DFT results

At the r2SCAN+rVV10 level, a-Si0.84Sr0.16O1.84 (remark: a learned potential made the glass) shows a specific heat capacity in the harmonic approximation at 100 K of 0.256 J/(g K), a specific heat capacity in the harmonic approximation at 150 K of 0.385 J/(g K), a specific heat capacity in the harmonic approximation at 200 K of 0.491 J/(g K), a specific heat capacity in the harmonic approximation at 250 K of 0.580 J/(g K), a specific heat capacity in the harmonic approximation at 300 K of 0.653 J/(g K) and a specific heat capacity in the harmonic approximation at 400 K of 0.766 J/(g K).

At the r2SCAN+rVV10 level, a-Te0.75Ge0.17Sb0.08 (remark: a learned potential made the glass) shows a specific heat capacity in the harmonic approximation at 500 K of 0.210 J/(g K) and a specific heat capacity in the harmonic approximation at 600 K of 0.210 J/(g K).

According to r2SCAN meta-GGA, Fe0.62Co0.28Zr0.1 metallic glass (remark: a learned potential made the glass; some cells are partly ordered) has a specific heat capacity in the harmonic approximation at 100 K of 0.233 J/(g K), a specific heat capacity in the harmonic approximation at 150 K of 0.311 J/(g K), a specific heat capacity in the harmonic approximation at 200 K of 0.350 J/(g K), a specific heat capacity in the harmonic approximation at 250 K of 0.371 J/(g K), a specific heat capacity in the harmonic approximation at 300 K of 0.383 J/(g K) and a specific heat capacity in the harmonic approximation at 400 K of 0.396 J/(g K).

According to r2SCAN+rVV10, a-Ta0.34Zr0.3Y0.2Sc0.16O1.99 (remark: a learned potential made the glass) has a specific heat capacity in the harmonic approximation at 100 K of 0.158 J/(g K), a specific heat capacity in the harmonic approximation at 150 K of 0.241 J/(g K), a specific heat capacity in the harmonic approximation at 200 K of 0.305 J/(g K), a specific heat capacity in the harmonic approximation at 250 K of 0.352 J/(g K), a specific heat capacity in the harmonic approximation at 300 K of 0.387 J/(g K) and a specific heat capacity in the harmonic approximation at 400 K of 0.431 J/(g K).

At the r2SCAN+rVV10 level, amorphous Si93N7 at 2.264 g/cm³ (remark: a learned potential made the glass) shows a specific heat capacity in the harmonic approximation at 100 K of 0.289 J/(g K), a specific heat capacity in the harmonic approximation at 150 K of 0.459 J/(g K), a specific heat capacity in the harmonic approximation at 200 K of 0.584 J/(g K), a specific heat capacity in the harmonic approximation at 250 K of 0.670 J/(g K), a specific heat capacity in the harmonic approximation at 300 K of 0.729 J/(g K) and a specific heat capacity in the harmonic approximation at 400 K of 0.800 J/(g K).

At the r2SCAN+rVV10 level, a-S0.5Sb0.23Ag0.2Se0.07 (remark: a learned potential made the glass) shows a specific heat capacity in the harmonic approximation at 100 K of 0.232 J/(g K), a specific heat capacity in the harmonic approximation at 150 K of 0.280 J/(g K), a specific heat capacity in the harmonic approximation at 200 K of 0.305 J/(g K), a specific heat capacity in the harmonic approximation at 250 K of 0.319 J/(g K), a specific heat capacity in the harmonic approximation at 300 K of 0.328 J/(g K) and a specific heat capacity in the harmonic approximation at 400 K of 0.337 J/(g K).

At the r2SCAN+rVV10 level, a-Te0.71S0.2Ge0.09 (remark: a learned potential made the glass; the alloy has partly unmixed) shows a specific heat capacity in the harmonic approximation at 500 K of 0.237 J/(g K) and a specific heat capacity in the harmonic approximation at 600 K of 0.238 J/(g K).

At the r2SCAN+rVV10 level, a-InGaZnOx (In:Ga:Zn = 38:33:29) (remark: a learned potential made the glass) shows a specific heat capacity in the harmonic approximation at 100 K of 0.194 J/(g K), a specific heat capacity in the harmonic approximation at 150 K of 0.280 J/(g K), a specific heat capacity in the harmonic approximation at 200 K of 0.345 J/(g K), a specific heat capacity in the harmonic approximation at 250 K of 0.393 J/(g K), a specific heat capacity in the harmonic approximation at 300 K of 0.428 J/(g K) and a specific heat capacity in the harmonic approximation at 400 K of 0.472 J/(g K).

At the r2SCAN+rVV10 level, a-O-Bi (40 at.% Bi, balance O) (remark: a learned potential made the glass) shows a specific heat capacity in the harmonic approximation at 500 K of 0.251 J/(g K) and a specific heat capacity in the harmonic approximation at 600 K of 0.255 J/(g K).

At the r2SCAN+rVV10 level, a-Sn0.57Zn0.2Ga0.14Al0.09O1.69 (remark: a learned potential made the glass) shows a specific heat capacity in the harmonic approximation at 500 K of 0.495 J/(g K) and a specific heat capacity in the harmonic approximation at 600 K of 0.512 J/(g K).

At the r2SCAN+rVV10 level, a-Ge0.87Si0.13Ox (remark: a learned potential made the glass) shows a specific heat capacity in the harmonic approximation at 100 K of 0.227 J/(g K), a specific heat capacity in the harmonic approximation at 150 K of 0.327 J/(g K), a specific heat capacity in the harmonic approximation at 200 K of 0.405 J/(g K), a specific heat capacity in the harmonic approximation at 250 K of 0.468 J/(g K), a specific heat capacity in the harmonic approximation at 300 K of 0.519 J/(g K) and a specific heat capacity in the harmonic approximation at 400 K of 0.592 J/(g K).

At the r2SCAN+rVV10 level, a-As-Se-Ge (30 at.% Se and 20 at.% Ge, balance As) (remark: a learned potential made the glass) shows a specific heat capacity in the harmonic approximation at 500 K of 0.323 J/(g K) and a specific heat capacity in the harmonic approximation at 600 K of 0.325 J/(g K).